{"compound": "Cu₂O₂Sr", "space_group": "I4₁/amd, No. 141", "method": "DFT-PBE", "volume [Å3/atom]": 15.2}
{"compound": "rutile vanadium(IV) oxide", "space_group": "P4₂/mnm, No. 136", "method": "DFT-PBEsol", "elastic stiffness constant C13 [GPa]": 164.6, "elastic stiffness constant C33 [GPa]": 435.1, "elastic stiffness constant C44 [GPa]": 135.3, "ν_H": 0.293}